First-principles data

| Crystal | Symmetry | System | Functional | Remark | Result |
|---|---|---|---|---|---|
| amorphous indium-gallium oxide (1:1 In:Ga) | - | O atom (bonded to 1 In and 2 Ga; 3.07 Å from the defect) at interstitial H (charge -1; as H on metal; nearest metals In at 1.7 Å, Ga at 2.7 Å, In at 2.8 Å, Ga at 2.8 Å and Ga at 3.4 Å) | HSE06 on r²SCAN geometries | such values missed their lab check; a learned potential made the glass; usually not the lowest form at this charge | ¹⁷O C_Q 5.76 MHz |
| Rh(acac)(CO)2 adsorbed on Rh(211) precovered with 7.3 CO per nm² | - | 1.78 nm² cell, acac: acetylacetonate | rev-vdW-DF2 | - | longest intra-adsorbate Rh-C bond length 2.06 Å |
| reaction of adsorbed N2H4 with adsorbed F to give adsorbed NH2NH and adsorbed HF on Ru(0001) pre-covered with 11.8 F atoms per nm² | - | in-plane cell area 1.02 nm² | RPBE//rev-vdW-DF2 | not checked against measurements; an adsorbed state may be short-lived | energy change of the surface reaction, each species adsorbed on its own 0.08 eV |
| 3C-CSi | F-43m | H-C pair (H_i–C_Si), 3C polytype, charge +1, C3v symmetry, local vibrational mode: the 2nd highest of 4, 2-fold degenerate | r2SCAN | may lie within the host's longitudinal optical band | H→D isotope shift of the defect's harmonic vibrational frequency -7.6 cm-1; harmonic H/D frequency ratio with the defect's H replaced by D 1.008; harmonic isotope shift ν(¹³C) − ν(¹²C) for substitution of the defect C atom -12.1 cm-1 |
| breaking of the Ti-O bond in a cluster model of TiO2, TiF3-OTi(OH)3, by HF with H3O⁺ participation in the aqueous phase | - | 3 additional explicit water molecules, 1 M preassociated etchant, incoming ligand binds to the metal first | B3LYP-D4/C-PCM | this method missed its lab check; the metal has fewer neighbors than in many solids, so may react far more easily than its film; the metal may hold too few waters; ωB97M-V's barriers on metals are below measured ones; forms with a further bridge, which can be much lower, were left out | Gibbs free energy increase at 25 °C between the two points that define the ωB97M-V barrier 42.2 kJ mol⁻¹ |
| hexagonal La2O3 | - | Y-N pair (Y_La–N_O), charge -1, on the O site with 6 La at 2.73 Å, atom: O with 1 Y at 2.35 Å and 3 La at 2.35 Å, 2.3 Å from the defect | r2SCAN | - | QTAIM atomic charge of O in the ground state -1.38 e; O Bader charge variation ΔQ with respect to the perfect lattice -0.02 e |
| vacant C site near the interface of SiO2 on 4H-SiC(1-100) | - | 3.8 Å into the 4H-SiC from interface 2, at a site bonded to 4 Si, Fermi level at the VBM of 4H-SiC, against graphite | HISS | one site in one model; not checked against measurements | E^f (q = +2) 1.47 eV; E^f (q = +1) 3.22 eV; E^f (q = 0) 5.14 eV; E^f (q = -1) 8.21 eV; E^f (q = -2) 11.34 eV |
| monoclinic HfO2 (-111) surface after fluorination (18.3 × 10¹⁴ F atoms/cm²) | - | surface Hf atom (bonded to 3 O and 4 F, and to F of the adsorbate; 2.2 Å below the adsorbate-free surface's top heavy atom) beside intact adsorbed hexafluorobutadiene, 0.76 nm⁻² coverage | r²SCAN on r²SCAN+rVV10 geometries | the surface is metastable, as it has a lower form; less sure, as electrons probably drifted into a level that the hole pulls down | Bader charge on Hf in the core-hole state, including the charge of the hole 2.86 e |
| Sc adatom on a free-standing 1T-HfSe2 monolayer containing a single top-layer Se vacancy | - | adatom arriving from the upper side, at its relaxed position, 47-atom periodic layer | HSE06+rVV10 on r²SCAN+rVV10 geometries | the spin state depends on the k-mesh | E_HOMO vs. vacuum level on the side with the atom -4.55 eV; LUMO energy relative to the vacuum level on the atom's side -4.26 eV |
| bare anatase TiO2(101) | - | ordered monolayer of the phosphonic acid C6H6F9O3P (R-PO(OH)2 → RPO3H* + H*, R = 1H,1H,2H,2H-perfluorohexyl, H* on a surface anion) | r²SCAN+rVV10 on rev-vdW-DF2 geometries | not checked against measurements; a small difference, which magnifies errors | ΔE per added molecule (2.07 → 2.58 molecules/nm², ΔE < 0 favorable) -3.5 eV; ΔE per added molecule (2.58 → 3.45 molecules/nm², ΔE < 0 favorable) -2.5 eV |
| CdSe | P63mc | N_Se at the (0001) I2 stacking fault, charge q = -1, vs. the same site in the bulk on the polar fault's lower-energy side | PBEsol on rescaled r²SCAN geometries (VASP) | not checked against measurements; uncertain by about 0.01 eV from the potential step across the fault | site energy at 0.4 Å from the fault center toward the anion face (cubic stacking) 0.025 eV; E_seg (cubic stacking, 3.1 Å from the fault midplane toward the cation face) 0.009 eV |
| monolayer PtSSe on monolayer SnS2, Se-Pt-S from the bottom, in AbC BcA stacking | - | atomic planes listed from the bottom, A/B/C for anions, layers strained to share one in-plane unit cell | rev-vdW-DF2 | not checked against measurements; sensitive to the choice of valence shells | stacking energy relative to AbC AbC -3.66 meV per unit cell; distance from the top atomic plane of the lower layer to the bottom atomic plane of the upper layer 2.953 Å |
| reaction Ti(CH3)Cl* → Ti(CH3)* + Cl* on Al-terminated Al3Ti(110) precovered with 5.7 Al(CH3) per nm² | - | in-plane cell area 1.4 nm² | harmonic transition-state theory on r²SCAN+rVV10//rev-vdW-DF2 | the same calculation in rev-vdW-DF2 missed its lab check on clean surfaces' barriers; the layer has a lower arrangement that the search missed; the barrier may be too high, as the path starts above the reactants' lowest state; the layer rearranges into a higher form than its reference, and a lower one may exist; the search may have missed a lower arrangement of the layer | log10(k_1/s⁻¹), forward step, T = 200 °C 1.8; log10(k_1/s⁻¹), forward step, T = 300 °C 3.7; log10(k_1/s⁻¹), forward step, T = 400 °C 5.0 |
| gaseous CoCl2(OH2) | - | name: aquadichlorocobalt | binary-encounter-Bethe (BEB) theory on G0W0 levels//ωB97X-D3(BJ) | not checked against measurements | Maxwellian-averaged ionization rate coefficient at an electron temperature of 2 eV 2.6e-16 m³/s; Maxwellian-averaged ionization rate coefficient at an electron temperature of 3 eV 2.3e-15 m³/s; Maxwellian-averaged ionization rate coefficient at an electron temperature of 5 eV 1.6e-14 m³/s; Maxwellian-averaged ionization rate coefficient at an electron temperature of 10 eV 8.3e-14 m³/s |
| ZB AsGa | - | vacancy-Ga pair (v_As–Ga_As), charge -1, atom: Ga with 3 As at 2.39 to 2.40 Å, 2.9 Å from the defect | HSE06 ΔSCF on r²SCAN geometries | such values missed their lab check, which had only other elements; one k-point can split like atoms by about 0.3 eV | ΔE_B(Ga 2p) relative to the perfect crystal 0.41 eV |
| NZr | Fm-3m | free-standing (111) nanofilm (thickness 3.04 nm), 23 atomic layers, Zr-terminated on both sides, T = 300 K, transport along [1-21] | PBEsol + non-self-consistent spin-orbit coupling on rescaled r²SCAN geometries | not checked against measurements; functionals differ widely on its moments; run without spin, though it may be magnetic | Sharvin conductance per unit width with E_F shifted by -0.2 eV 25.2 G₀/nm; Sharvin conductance per unit width with E_F shifted by -0.1 eV 27.3 G₀/nm; Sharvin conductance per unit width with E_F shifted by +0.1 eV 28.3 G₀/nm; Sharvin conductance per unit width with E_F shifted by +0.2 eV 30.0 G₀/nm |
| Pt(111) (clean surface) | - | ordered monolayer of the carboxylic acid C12H24O3 (R-COOH → RCOO* + ½ H2, R = 11-hydroxyundecyl) | r²SCAN+rVV10 on rev-vdW-DF2 geometries | not checked against measurements; a small difference, which magnifies errors | ΔE per added molecule (3.75 → 4.28 molecules/nm², ΔE < 0 favorable) -1.9 eV; ΔE per added molecule (4.28 → 5.00 molecules/nm², ΔE < 0 favorable) -1.1 eV |
| InN | P63mc | WZ phase | r2SCAN | - | QTAIM atomic charge of In surrounded by 4 N 1.54 e; QTAIM atomic charge of N surrounded by 4 In -1.54 e |
| interstitial hydrogen in amorphous tin zinc oxide (Sn:Zn = 1:1) | - | model 6 (155 atoms/cell), Fermi level at E_C, reservoir ½H2 | r2SCAN | a learned potential made the glass; not checked against measurements | formation energy at the most stable site in charge state +1 -1.38 eV; formation energy at the energetically preferred site for net charge -1, taking only the hydride form for the -1 state 1.17 eV |
| a free-standing (211) film of 5 cation layers cut from antipolar orthorhombic (Pbca) Hf0.5Zr0.5O2 | - | indexed on a 10.0 × 5.2 × 5.1 Å cell, Hf and Zr in alternate planes, at +3% biaxial strain, bare | r²SCAN+rVV10 | not checked against measurements | in-plane σ_bulk parallel to the 7.50 Å cell edge at the same strain (σ > 0 in tension) 10.53 GPa; bulk stress σ_yy at the same strain (y in-plane and perpendicular to the 7.50 Å cell edge, tension positive) 11.02 GPa; in-plane shear stress along the 7.50 Å cell axis (absolute value, bulk reference at the same strain) 0.93 GPa |
| amorphous In-Zn oxide (In:Zn = 1:5) | - | O atom (bonded to 2 In and 2 Zn at 1.93 to 2.24 Å), defect-free, quenched sample 4 | r²SCAN with semicore states | such values missed their lab check; a learned potential made the glass; the sign means little, as η is near 1 | ¹⁷O C_Q -3.11 MHz |
| gas-phase dissociation Cu(Me-amd)2 → Cu(Me-amd) + Me-amd | - | Me-amd: N,N'-dimethylacetamidinato | r²SCAN-D4//ωB97X-D3(BJ) | not checked against measurements | 0 K bond dissociation energy 3.07 eV |
| NTa | P-6m2 | Ga in solid solution, element-rich limits at μ_i = μ_i(pure element) or where a vacancy formation energy reaches zero, other compounds neglected | RPBE on r²SCAN geometries | the same calculation in r2SCAN missed its lab check; may not be converged with the cell's size; this route is in doubt | equilibrium activation energy Q for diffusion via N vacancies in the Ta-rich limit, measured from its lowest-energy site 7.22 eV; equilibrium activation energy for diffusion by the N vacancy mechanism, relative to its most stable site (N-rich limit) 12.89 eV |
| 3-atom Ag cluster on clean Ge(100), p(2×2) asymmetric-dimer reconstruction | - | lowest-energy isomer identified, without surface reaction | rev-vdW-DF2 | the same calculation in r2SCAN+rVV10 missed its lab check; may include a change of the surface itself | E_b/n relative to isolated adatoms (positive = attractive) 0.18 eV |